rev-vdW-DF2 gives a bilayer of GaSe-type GaInTe2 (Te-Ga-In-Te from the bottom) on GaSe-type GaInTe2 (Te-In-Ga-Te from the bottom) in AbbA BccB stacking (stacking notation starts at the bottom, capitals mark anions) (remark: not checked against measurements) a Δφ (electrostatic potential in vacuum, above minus below) of -57.5 mV, an ω_shear (rigid layers) of 12.9 cm-1, an interlayer breathing frequency ω_LB in the rigid-layer model of 20.6 cm-1 and a site-averaged interlayer electrostatic potential difference φ_upper − φ_lower of -59.3 mV.

HSE06-D3(BJ) on r²SCAN+rVV10 geometries predicts that a bilayer of SnSSe (S-Sn-Se from the bottom) in AbC AbC stacking (sites lettered from the bottom, anions in capitals) (remark: not checked against measurements) has a Δφ (electrostatic potential in vacuum, above minus below) of 579.7 mV.

HSE06-D3(BJ) on r²SCAN+rVV10 geometries predicts that the HfSSe-on-HfS2 bilayer with the HfSSe layer ordered Se-Hf-S upward, in the intermediate stacking midway between AbC AbC and AbC BcA (bottom-up stacking notation, uppercase anions, strained into a commensurate 1×1 cell) (remark: not checked against measurements) has a Δφ (electrostatic potential in vacuum, above minus below) of 26.4 mV.

optB86b-vdW gives a bilayer of GaSe-type GaInSe2 (Se-In-Ga-Se from the bottom) on SnSe2 midway between AbC AbbA and AbC BccB stacking (sites lettered from the bottom, anions in capitals, strained to a common lattice) (remark: not checked against measurements) a Δφ (electrostatic potential in vacuum, above minus below) of 297.5 mV.